Task: estimate the DFT (r2SCAN) result for C diffusion along the coincidence interface of Cu(111) with Ru(0001) (13:12 surface cells in registry, relative rotation 16.1°, ruthenium strained by -2.7% and -2.7%) (remark: this method missed its lab check; an idealized interface).
Answer: barrier to interstitial diffusion of C along [1̄01] 1.08 eV and barrier to interstitial diffusion of C along [12̄1] 1.08 eV

Q: What does DFT (PBEsol) give for C migration along the Σ9 (221)[11̄0] symmetrical tilt grain boundary in fcc Cu (remark: the same calculation in r2SCAN missed its lab check)?
A: The barrier to interstitial diffusion of C along [11̄0] is 0.37 eV and the barrier to interstitial diffusion of C along [114̄] is 1.24 eV.

Q: What does DFT (PBEsol) give for C diffusion along the coincidence interface of Mo(110) with Ru(0001) (matched at 15:16 surface cells, rotated by 24.7°, Ru strained by 3% and 0.9%) (remark: the same calculation in r2SCAN missed its lab check; an idealized interface)?
A: The barrier to interstitial diffusion of C along [1̄11] is 1.82 eV and the barrier to interstitial diffusion of C along [11̄2] is 1.82 eV.

Task: estimate the DFT (PBEsol) result for C diffusion along the Σ5 (310)[001] symmetric tilt grain boundary in fcc Au (remark: the same calculation in r2SCAN missed its lab check).
Answer: barrier to interstitial diffusion of C along [001] 0.47 eV and barrier to interstitial diffusion of C along [13̄0] 0.62 eV

Q: What does RPBE give for C diffusion along the coincidence interface of Rh(111) with N-terminated wurtzite AlN(000-1) (4:3 coincidence cell, rotation angle 30°, AlN strained by -0.1% and -0.1%) (remark: the same calculation in r2SCAN missed its lab check; an idealized interface)?
A: The barrier to interstitial diffusion of C along [1̄01] is 1.31 eV and the barrier to interstitial diffusion of C along [12̄1] is 1.31 eV.

Q: What does r2SCAN+rVV10 give for volume diffusion of carbon in ruthenium (remark: the same calculation in r2SCAN missed its lab check)?
A: The migration barrier of interstitial C is 1.49 eV.